First-principles data

We ran GGA-PBEsol on the Ti_{La}–V_{La} complex in hexagonal lanthanum sesquioxide (P-3m1) (lowest-energy state along the hop path) (remark: not checked against measurements) and found that its lowest eigenvalue of the elastic dipole tensor in charge state -2, with the Fermi level at the VBM (positive for lattice expansion) is -6.9 eV, its P2 (principal elastic dipole components ordered P1 ≤ P2 ≤ P3, positive = expansive), q = -2, EF = E_VBM is -4.2 eV and its highest principal component of the elastic dipole tensor, P_max (charge state -2, Fermi level at the valence band maximum, positive for expansion of the host) is 2.4 eV.

We ran binary-encounter-Bethe (BEB) theory on Hartree-Fock orbitals with an ωB97M-V threshold on gaseous SiH3(iPr-amd) (name: (N,N'-diisopropylacetamidinato)silane) (remark: not checked against measurements) and found that its electron-impact total ionization cross section (TICS) at 8 eV is 0.00772 Å², its electron-impact total ionization cross section (TICS) at 10 eV is 0.376 Å², its electron-impact total ionization cross section (TICS) at 12 eV is 0.911 Å², its electron-impact total ionization cross section (TICS) at 15 eV is 3.04 Å², its electron-impact total ionization cross section (TICS) at 20 eV is 9.02 Å² and its electron-impact total ionization cross section (TICS) at 30 eV is 18.3 Å².

When interstitial chromium (Crᵢ) diffusion in beta-trisilicon tetranitride (path: the lowest for long-range travel along one line, charge +1) is calculated with r²SCAN (remark: the supercell may bias an open shell's anisotropy; not checked against measurements), the migration barrier at a hydrostatic volumetric strain of -1.5% is 0.138 eV, the migration barrier at a hydrostatic volumetric strain of +1.5% is 0.133 eV, the activation energy for migration under -2% biaxial strain in the (001) plane is 0.163 eV, the activation energy for migration under +2% biaxial strain in the (001) plane is 0.113 eV, the migration energy at -1% strain under uniaxial stress along [100] is 0.138 eV and the migration energy at +1% strain under uniaxial stress along [100] is 0.131 eV.

We ran rev-vdW-DF2//r²SCAN+rVV10 on RuCp2 adsorbed on AlN(0001), with NH2 on three in four of the top Al atoms and NH3 on the rest (coverage 1.00 per nm², intact) (remark: not checked against measurements; the slab has an unscreened polarization field) and found that its adsorption energy E_ads (negative = exothermic) is -0.42 eV.